Calculations on Si₅Se₇ [C2/m] with r2SCAN meta-GGA (remark: doubtful: it relaxed to a cell whose proportions differ from the given one's by over 8%) yield a bulk modulus of 23 GPa. With LAK, we obtain for ZnHg₂Cd₂S₅ [Imm2] a calculated smallest direct gap of 1.057 eV.